DFT results

InAl3As3Sb (space group P3m1) by BEEF-vdW → Debye temperature ΘD from the average sound velocity 301.9 K
KCd2BO3BrCl (space group R3) by GGA-PBEsol → Debye temperature ΘD from the average sound velocity 183.7 K
Tl2Se5 (space group I4/m) by r²SCAN → Debye temperature ΘD from the average sound velocity 155.7 K
TiTaAuC (space group R3m) by GGA-PBEsol → Debye temperature ΘD from the average sound velocity 340.0 K
Mg3Sc4Rh (space group P4/mmm) by GGA-PBEsol → Debye temperature ΘD from the average sound velocity 303.0 K
Ga3Al3P4Sb2 (space group Pmm2) by PET-MAD-S 1.6 (machine-learned potential) → Debye temperature ΘD from the average sound velocity 369.4 K
InGa2Al2As5 (space group Cm) by PET-OMat-S (machine-learned potential) → Debye temperature ΘD from the average sound velocity 313.6 K
PbPdPt2O6 (space group Cmmm) by GAM → Debye temperature ΘD from the average sound velocity 324.3 K
Cs2SeSO5 (space group P1) by GGA-PBEsol → Debye temperature ΘD from the average sound velocity 138.3 K
LuTaO4 (lutetium orthotantalate) (space group C2/m) by GGA-PBEsol → Debye temperature ΘD from the average sound velocity 330.6 K
Sn2SiGe3 (space group Cm) by PET-MAD-S 1.6 (machine-learned potential) → Debye temperature ΘD from the average sound velocity 278.6 K
BaSrZnAg (space group F-43m) by GGA-PBEsol → Debye temperature ΘD from the average sound velocity 179.4 K